According to optB88-vdW//rev-vdW-DF2, surface decomposition of CH2CCHC(CH2)O* to CH2C(O)CHCCH* + H* on the Al termination of NiAl(100) (remark: not checked against measurements) has a ΔEr (each adsorbed species calculated separately) of -0.38 eV.

At the HSE06-D3(BJ)//r2SCAN+rVV10 level, the reaction CH3(g) + H* → CH4(g) (abstraction by a radical) at a surface Sn atom next to Ge on (2×1) phase of H-covered Ge(001) (2.56 nm² cell) (remark: not checked against measurements) shows an E(separated products) − E(separated reactants) of -1.93 eV, a reaction energy excluding product desorption (separated reactants to adsorbed products) of -2.11 eV and an E_des (product) of 0.18 eV.

At the r2SCAN+rVV10//rev-vdW-DF2 level, the elementary step SiH2I2* → SiHI2* + H* on the Cl-precovered (8.8 per nm²) Si-terminated RhSi(011) surface of MnP type, axes b < a < c (1.58 nm² cell) (remark: not checked against measurements) shows a ΔEr (each adsorbed species calculated separately) of -0.99 eV.

At the rev-vdW-DF2 level, the elementary step H2* + Cl* → HCl* + H* on Ni2Al3(10-11) with Al termination (remark: not checked against measurements) shows a ΔEr (each adsorbed species calculated separately) of 1.42 eV.

At the r2SCAN+rVV10//rev-vdW-DF2 level, the decomposition of HI* to H* and I* on the (110) surface of Mo3Si, Si-terminated and precovered with 6.7 I per nm² (1.35 nm² cell) (remark: not checked against measurements) shows a ΔEr (each adsorbed species calculated separately) of -0.18 eV.

At the HSE06-D3(BJ)//r2SCAN+rVV10 with a ωB97M-V cluster correction level, the reaction Sn-O-H* + Ti(OMe)4 → Sn-O-Ti(OMe)3* + MeOH (next cycle's ligand exchange; following O-H* + SnCl4 → O-SnCl3* + HCl and then O-SnCl3* + H2O → O-SnCl2(OH)* + HCl and then O-SnCl2(OH)* + H2O → O-SnCl(OH)2* + HCl and then O-SnCl(OH)2* + H2O → O-Sn(OH)3* + HCl; the grafted Sn is bonded to one O and one OH of the surface) on α-cristobalite SiO2(101) with a single-silanol surface concentration of 4.9 × 10¹⁴ cm⁻² (1.63 nm² cell) (remark: not checked against measurements; other bonds change too; the starting surface has a lower form) shows a net energy change from isolated reactants to isolated products of -0.49 eV, an energy change on going from infinitely separated reactants to surface-bound products, before any desorb of -1.54 eV and an energy cost of releasing the product molecule from the surface into the gas phase of 1.05 eV.

At the r2SCAN+rVV10//rev-vdW-DF2 level, SiF2N(CH3)2* dissociation to SiFN(CH3)2* and F* on NiSi(010) with mixed Ni/Si termination (indexed with b < a < c) (remark: not checked against measurements) shows a ΔEr (each adsorbed species calculated separately) of -0.55 eV.

According to optB88-vdW//rev-vdW-DF2, the reaction H2O2* + Cl* → OOH* + HCl* on Rh(111) precovered with 6.0 Cl per nm² (1.01 nm² cell) (remark: not checked against measurements; an adsorbed state may be short-lived) has a ΔEr (each adsorbed species calculated separately) of 0.94 eV.

At the rev-vdW-DF2 level, N2O* → N2* + O* on Cp-precovered Mo(110) (2.3 Cp/nm²) (1.75 nm² cell) (remark: not checked against measurements; an adsorbed state may be short-lived; it may split as it lands) shows a ΔEr (each adsorbed species calculated separately) of -2.93 eV.

At the rev-vdW-DF2 level, the reaction Mo(N(CH3)2)4* + H* → Mo(N(CH3)2)3* + HN(CH3)2* on Si-terminated hexagonal MoSi2(10-11) (remark: this method puts whole depositions too far uphill) shows a ΔEr (each adsorbed species calculated separately) of -1.23 eV.

At the rev-vdW-DF2//r2SCAN+rVV10 level, the ligand transfer F* + In(CH3)3 → CH3* + InF(CH3)2, which hands CH3 to a top Zr atom (originally bonded to 6 F) on (-111) crystal plane of beta-phase ZrF4, as a surface (1.80 nm² cell) (remark: not checked against measurements) shows an energy of reaction between the separated reactants and the separated products of 1.13 eV, an E(adsorbed products) − E(separated reactants) of -0.71 eV and a reaction energy of the product desorption step of 1.83 eV.

At the RPBE//r2SCAN+rVV10 level, the reaction ZnEt2 → ZnEt* + Et* (dissociative adsorption) on bare Ni(111) (0.83 nm² cell) (remark: not checked against measurements) shows an E(product) − E(separated reactants) of -0.51 eV and a reaction energy relative to the separated reactants, product at the best site found of -0.63 eV.

According to r2SCAN+rVV10, the reaction SiCl3* + H* → SiCl2* + HCl(g) (elimination from an adsorbed fragment; the group's Cl leaves with the other site's H) at two bonded surface atoms (Ge-SiCl3 and Ge-H) on Ge(110) surface with all other surface sites capped by H (1.36 nm² cell) (remark: not checked against measurements; a state with two lone dangling bonds may have a lower, spin-polarized form; other bonds change too) has an E_rxn to fully separated products of 2.38 eV, a ΔEr to the adsorbed product state, prior to desorption of 2.13 eV and an E_des (product) of 0.25 eV.

According to RPBE//rev-vdW-DF2, the reaction HfH(cyclo[CCHCHCHCH])Cp(NH)Cl* → HfH(cyclo[CCHCHCHCH])CpCl* + NH* on Hf/N-terminated HfN(100) (remark: this method puts whole depositions too far uphill) has a ΔEr (each adsorbed species calculated separately) of 1.34 eV.

According to rev-vdW-DF2 on r2SCAN+rVV10 geometries, the reaction W-O + H2O → W-OH + H-O of one molecule with one W-O bond in WO3 with an amorphous structure (lowest found in a search over such bonds) (remark: the same calculation in r2SCAN+rVV10 missed its lab check on reaction energies; a learned potential made the glass; its cells are open ones, with large voids; the search is unsure in glasses with a metal) has an energy change on reaction, starting from the free gas and the gas-free glass (negative when favoured) of -1.23 eV.

According to rev-vdW-DF2, the decomposition of adsorbed Ir(cyclo[C(CHCH3)CHCHCHCH])(1,5-cyclooctadiene) to adsorbed Ir(1,5-cyclooctadiene) and adsorbed cyclo[C(CHCH3)CHCHCHCH] on the (211) surface of iridium (cod: 1,5-cyclooctadiene) (remark: this method puts whole depositions too far uphill; an adsorbate's ring lies on the surface, and has nearly left its metal) has a ΔEr (each adsorbed species calculated separately) of -1.09 eV.

At the rev-vdW-DF2 level, the reaction (CH3)2NNH2* → CH3N(CH3)NH* + H* on Pt(111) (remark: not checked against measurements) shows a ΔEr (each adsorbed species calculated separately) of -0.01 eV.

According to r2SCAN on r2SCAN+rVV10 geometries, the reaction Si-O + H2 → Si-H + H-O of one molecule with one Si-O bond in amorphous Zn2SiO4 (at one 1.68 Å bond picked as typical, with the attacked Si bonded to 4 O, and the leaving O to 1 Si and 3 Zn at angles of 87°, 108° and 108° to the bond) (remark: the same calculation in r2SCAN+rVV10 missed its lab check on reaction energies; a learned potential made the glass; other bonds change too; the search is unsure in glasses with a metal; reducing the cations instead may be far more favourable) has an energy change on reaction, starting from the free gas and the gas-free glass (negative when favoured) of 1.30 eV.

According to r2SCAN+rVV10//rev-vdW-DF2, CoH(PF3)4* → Co(PF3)4* + H* on P-precovered Co/Si-terminated CoSi(100) (5.1 P/nm²) (1.56 nm² cell) (remark: this method puts whole depositions too far uphill; the surface itself rearranges; the slab's lower magnetic state isn't used) has a ΔEr (each adsorbed species calculated separately) of 0.47 eV.

According to rev-vdW-DF2, H2O* → OH* + H* on Cp-precovered Ru(10-15) (1.8 Cp/nm²) (1.69 nm² cell) (remark: not checked against measurements) has a ΔEr (each adsorbed species calculated separately) of -1.07 eV.

According to HSE06-D3(BJ)//r2SCAN+rVV10 with a CCSD(T) cluster correction, the etch step Cl(g) → Cl (on the site's own Si), with the surface's Si-Si parted (the first reaction of Cl• near the Si-Si dimer bond of (*Si)2(*SiF)SiF) on Si(100)(2×1)-F, one F atop each dimer atom (1.18 nm² cell) (remark: not checked against measurements; the path was followed in a higher electronic state; without the halogen atom's spin-orbit coupling) has an energy of the product relative to the separated reactants of -1.62 eV.

According to r2SCAN+rVV10//rev-vdW-DF2, the reaction Pt(PF3)2* → Pt(PF3)* + PF3* on Si-terminated PtSi(011) (axes b < a < c) precovered with 10.1 Si per nm² (1.58 nm² cell) (remark: this method puts whole depositions too far uphill) has a ΔEr (each adsorbed species calculated separately) of 0.40 eV.

According to rev-vdW-DF2, decomposition of adsorbed Ru(CH3)Cl3 to adsorbed RuCl3 and adsorbed CH3 on Al/Ru-terminated RuAl(110) (remark: this method puts whole depositions too far uphill) has a ΔEr (each adsorbed species calculated separately) of 0.43 eV.

According to optB88-vdW//rev-vdW-DF2, the reaction SiI3N(C(CH3)(NCH3))(CH3)* → Me-amd* + SiI3* on Co/Si-terminated CoSi2(110) (Me-amd: N,N'-dimethylacetamidinate) (remark: not checked against measurements; a lower, chelated state may have been missed) has a ΔEr (each adsorbed species calculated separately) of -2.01 eV.

At the RPBE//rev-vdW-DF2 level, the reaction Cu(CF2C(O)CHC(CF3)O)* → Cu* + CF2C(O)CHC(CF3)O* on Al/Cu-terminated η2-CuAl(001) (axes b < c < a) (remark: this method puts whole depositions too far uphill) shows a ΔEr (each adsorbed species calculated separately) of -0.40 eV.

At the r2SCAN on r2SCAN+rVV10 geometries level, the reaction Sc-O + HF → Sc-F + H-O of one molecule with one Sc-O bond in Sc2O3 with an amorphous structure (at one 2.06 Å bond picked for a low transition state, with the attacked Sc bonded to 6 O, and the leaving O to 4 Sc at angles of 98°, 103° and 145° to the bond) (remark: the same calculation in r2SCAN+rVV10 missed its lab check on reaction energies; a learned potential made the glass; other bonds change too; the search is unsure in glasses with a metal; the molecule falls apart with no barrier; the attacked bond doesn't fully break) shows an energy change on reaction, starting from the free gas and the gas-free glass (negative when favoured) of -1.60 eV.

According to r2SCAN on r2SCAN+rVV10 geometries, the reaction S-S + HCl → S-Cl + H-S of one molecule with one S-S bond in GeS2 with an amorphous structure (at one 2.06 Å bond picked for a low product, with the attacked S bonded to 1 S and 1 Ge, and the leaving S to 1 S and 1 Ge at an angle of 114° to the bond) (remark: the same calculation in r2SCAN+rVV10 missed its lab check on reaction energies; a learned potential made the glass) has an energy change on reaction, starting from the free gas and the gas-free glass (negative when favoured) of -0.08 eV.

At the optB88-vdW//rev-vdW-DF2 level, CHC* → C2* + H* on the Si/Ti-terminated C54-TiSi2(131) surface (lattice parameters a < b < c) (remark: not checked against measurements) shows a ΔEr (each adsorbed species calculated separately) of 0.17 eV.

According to optB88-vdW//rev-vdW-DF2, iodine transfer from adsorbed SiI2N(CH3)2 to the Si-terminated HfSi(210) surface (b < c < a setting) to form adsorbed SiIN(CH3)2 (remark: not checked against measurements) has a ΔEr (each adsorbed species calculated separately) of -0.39 eV.

At the PBE0-D3(BJ) on r2SCAN+rVV10 geometries level, the reaction Ge-Se + HCl → Ge-Cl + H-Se of one molecule with one Ge-Se bond in GeSe with an amorphous structure (at one 2.4 Å bond picked as typical, with the attacked Ge bonded to 4 Se, and the leaving Se to 2 Ge at an angle of 98° to the bond) (remark: the same calculation in r2SCAN+rVV10 missed its lab check on reaction energies; a learned potential made the glass) shows an energy change on reaction, starting from the free gas and the gas-free glass (negative when favoured) of 0.67 eV.

According to rev-vdW-DF2, the reaction Al(N(CH3)2)2* → Al(N(CH3)2)* + N(CH3)2* on Al/Co-terminated CoAl(110) precovered with 14.3 Al per nm² (0.91 nm² cell) (remark: this method puts whole depositions too far uphill) has a ΔEr (each adsorbed species calculated separately) of 0.29 eV.

According to RPBE//rev-vdW-DF2, CHCCHCHCC* → CCHCHCC* + CH* on D0₂₃ ZrAl3(110) (Al-terminated) (remark: not checked against measurements) has a ΔEr (each adsorbed species calculated separately) of 0.15 eV.